r²SCAN+rVV10 predicts that Ga$_{4}$SiGe$_{3}$Te$_{4}$ in Cm has a V/N of 27.4 Å³/atom. DFT-HSE06 gives Pd$_{3}$Cu$_{2}$Ge in Cmmm a density of states within about 0.2 eV of the Fermi energy of 0.206 states/eV per atom. AM05 predicts that CsCuS in Cmcm has a formation energy per atom of -0.74 eV atom⁻¹. DFT-r2SCAN gives CuPdAg$_{4}$ in C2/m a mass density of 10.45 g/cm^3, a nearest-neighbor distance averaged over all atoms of 2.796 Å, a unit-cell edge length a of 4.885 Å, a b-axis length of 8.527 Å, a c of 4.856 Å and a lattice angle β of the conventional cell of 109.1 °. DFT-r2SCAN gives Ta$_{2}$ZrN$_{3}$ in Ima2 (on the lattice of Ta2NbN3) an electrical resistivity at 300 K of 31.6 μΩ-cm. DFT-r2SCAN gives Sr$_{2}$NiP in Amm2 (on the lattice of Ca2NiP) an electrical resistivity at 300 K of 64.6 μΩ-cm. DFT-PBEsol predicts that LiAuS in Cmme has a static relative permittivity of 10.0. DFT (LDA) gives InPbTe in R$\bar{3}$m a formation energy per atom of -0.10 eV atom⁻¹. DFT-r2SCAN predicts that Cd$_{3}$HgS$_{2}$Te$_{2}$ in R3m has a V/N of 30.2 Å³/atom. rVV10 gives CeOHI in R$\bar{3}$m a formation energy per atom of -2.04 eV atom⁻¹. vdW-DF predicts that CoNi$_{3}$Mn$_{2}$ in P2/m (remark: not the ground state) has a density of states within about 0.2 eV of the Fermi energy of 1.211 states/eV per atom, a DOS spin polarization near E$_{F}$ of 22.69 % and a largest single-site spin moment (m$_{max}$) of 2.466 Bohr magnetons. DFT-HSE06 gives Cs$_{2}$SnBrCl$_{3}$I$_{2}$ in Fmm2 (+1% biaxial strain in the (100) plane) a calculated electronic band gap of 1.89 eV. DFT-PBEsol gives TiNiSi$_{2}$ in P4/nmm a lowest zone-centre optic mode frequency (negative when imaginary) of 155.3 cm-1, a phonon contribution to the basal-plane electrical resistivity at 300 K of 20.93 μΩ-cm, a c-axis resistivity due to electron-phonon scattering at 300 K of 37.75 μΩ-cm, an electron-phonon coupling strength λ of 0.259 and an electronic mean free path at T = 300 K of 6.045 nm. mBJ predicts that tetragonal zircon bismuth vanadate (+2.25% biaxial strain in the (001) plane) has a calculated electronic band gap of 3.36 eV. DFT-r2SCAN gives KCa$_{2}$InBr$_{6}$ in R3 a unit-cell edge length a of 7.877 Å, a c of 19.52 Å, a mass density of 3.389 g/cm^3 and a nearest-neighbor distance averaged over all atoms of 2.962 Å. DFT-r2SCAN gives NaAgC$_{2}$ in P4/mmm a V/N of 18.3 Å³/atom.